Calculated properties

At the r2SCAN level, an H atom (neighbours Ga at 1.65 Å (which has 3 O), Zn at 1.75 Å (3 O); nearest O at 2.78 and 2.82 Å) at an O vacancy holding one H (charge +1; as H on metal; the missing O was bonded to 2 Ga and 1 Zn; nearest metals Ga at 1.8 Å, Zn at 1.8 Å, Ga at 2.9 Å, Zn at 3.8 Å and Ga at 3.9 Å) in InGaZnO<sub>4</sub> (amorphous) (remark: such values missed their lab check, which had only other elements; a learned potential made the glass) shows a ²H C_Q of 0.070 MHz and an electric field gradient asymmetry parameter of 0.28. According to transition-state theory on rev-vdW-DF2//r²SCAN+rVV10, tetrakis(ethylmethylamido)hafnium adsorbed on dried a-SiO<sub>2</sub> substrate with strained Si exposed at the surface and free OH at 1.4 groups/nm² (1.45 nm² periodic slab model) (remark: not checked against measurements; one patch of a glass that a learned potential made; the slab has a lower form) has an Arrhenius E<sub>des</sub> for intact molecular desorption at 250 °C of 3.12 eV, a log10(k<sub>des</sub>/s⁻¹) for molecular desorption at 150 °C of -13.1, a log10(k<sub>des</sub>/s⁻¹) for molecular desorption at 250 °C of -6.0, a log10(k<sub>des</sub>/s⁻¹) for molecular desorption at 350 °C of -1.2 and a log10(k<sub>des</sub>/s⁻¹) for molecular desorption at 450 °C of 2.2.